Rh/o-ZrO2/Rh stack in short circuit ((001)-oriented Pca2_1 film, (111)-oriented metal), sharp-interface monodomain model, 8 cation planes, fcc Rh strained to the film's in-plane cell, cubic fluorite reference for P | LDA on r2SCAN+rVV10 geometries (remark: the same calculation in r2SCAN+rVV10 missed its lab check; includes any change in the interface's bonding) | ΔφBn on switching P from pointing toward the electrode to pointing away from it: -0.64 eV
an O vacancy with added H near the interface of amorphous La2O3 on amorphous SiO2, 1.8 Å into the amorphous La2O3 from interface 1 | HISS (remark: one site in one model; shallow levels aren't counted; the passivant doesn't stay bonded at the defect; includes a wider rearrangement of the stack) | preferred charge state for a Fermi level at the valence band top of amorphous La2O3: 3 e | most stable charge state when EF lies at the CBM of a-La2O3: -1 e
gaseous Fe(CO)3, name: tricarbonyliron | binary-encounter-Bethe (BEB) theory on G0W0 levels//ωB97X-D3(BJ) (remark: not checked against measurements) | total electron impact ionisation cross-section at 8 eV: 0.0809 Å² | total electron impact ionisation cross-section at 10 eV: 0.581 Å² | total electron impact ionisation cross-section at 12 eV: 1.14 Å² | total electron impact ionisation cross-section at 15 eV: 1.88 Å² | total electron impact ionisation cross-section at 20 eV: 4.12 Å² | total electron impact ionisation cross-section at 30 eV: 8.07 Å²
a single Co adatom on α-cristobalite SiO2(101) with 4.9 Si-H per nm², unreacted with the surface | GGA-PBEsol (remark: the same calculation in r2SCAN+rVV10 missed its lab check; rests on an intact structure that is metastable against reacting with the surface) | adsorption energy relative to the isolated gas-phase atom (positive = exothermic): 0.42 eV
2H-stacked WS2 (P63/mmc) in which selenium substitutes for 2.08% of the sulfur atoms (impurity density 7.7×10²⁰ cm⁻³), layered bulk, periodic dopants (q = 0), undoped r2SCAN+rVV10 cell, w/o SOC | LAK on r2SCAN+rVV10 geometries (remark: not checked against measurements) | ratio of free-carrier concentration in the host bands to dopant concentration: 0.00
Al3Ti (space group I4/mmm, No. 139), anti-site disordering, D0_22, long-range order 0.89, with 1 meaning perfectly ordered and 0 a random alloy, collinear ferromagnetic start, atoms at rest, averaged over directions | r2SCAN + Kubo-Greenwood on PBEsol geometries (remark: not checked against measurements; this functional tends to overestimate metals' moments; relaxed without spin) | ρ0↑ (↑ = spin parallel to the starting moments): 200 μΩ cm | ρ0↓ (↓ = spin antiparallel to the starting moments): 200 μΩ cm
zinc-blende SiGe (space group F-43m), Au on Si's site, an ordered alloy, charge 0, spin 1/2, about Cs symmetry, nucleus: Si with 4 Ge at 2.39 to 2.40 Å, 4.64 Å from the atom with the most spin, mean of 2 alike | r2SCAN on HSE06 geometries (remark: not the lowest state that a search found; the ground state is unsure; sensitive to the k-mesh) | net unpaired spin inside the atomic Voronoi polyhedron: 0.026 electrons
gas-phase oxidative addition Rh(C2H4)(acac) + CH3OH → RhH(C2H4)(CH3O)(acac), acac: acetylacetonate | PBE0-D3(BJ)//ωB97X-D3(BJ) (remark: the same calculation in ωB97M-V missed its lab check on activation energies) | 298 K activation enthalpy for the singlet channel measured from the separated-reactant asymptote: 4.1 kJ mol⁻¹
the reaction RhCl(CO)2* → Rh(CO)2* + Cl* on Si-terminated MnP-type RhSi(011) (axes b < a < c) precovered with 7.6 Cl per nm², 1.58 nm² cell | rev-vdW-DF2 (remark: this method missed its lab check on clean surfaces' barriers; the layer rearranges into a higher form than its reference, and a lower one may exist) | difference in gas-referenced transition-state energy between the covered and clean surfaces (covered − clean): 1.39 eV
silicon (001) (clean, 2x1 reconstruction), gain peak (mostly the antisymmetric C-H stretch of CH3 bonded to Ge) in the infrared difference spectrum (after less before, reacting groups only, field normal to the surface, 20 cm-1 line width) of the step GeH3CH3(g) → GeH2CH3* + H* (at the two atoms of one dimer (bare Si and bare Si)), cell covering 2.4 square nanometres | r2SCAN+rVV10 (remark: not checked against measurements; the product may have lower forms) | gain in integrated IR intensity per cell, taken as that of one line of matching height: 2.6 km/mol
interstitial O near the interface of SiO2 on 4H-SiC(11-20), 0.6 Å into the amorphous SiO2 from interface 1, bonded to 2 Si at charge +2, bonded to 2 Si at charge -2 | HSE (remark: one site in one model; the defect moves or rebonds away from this site) | total spin moment in charge state 0: 0.00 μ_B | d(O–Si), shortest bond of the O atom, q = 0: 1.623 Å | Q(O) from IAO analysis, charge state 0: -0.89 e
arsenic vacancy (V_As) close to the interface of gallium-terminated GaAs(001) with Al2O3, 7.6 Å into the GaAs from interface 1, the upper cation-terminated (001) face of GaAs against Al2O3, site bonded to 4 Ga | r²SCAN (remark: one site in one model; the defect moves or rebonds away from this site; not converged with the cell's size; the same calculation in HSE06 missed its lab check) | energy of the -1/-3 transition level relative to the valence-band edge of GaAs: 0.69 eV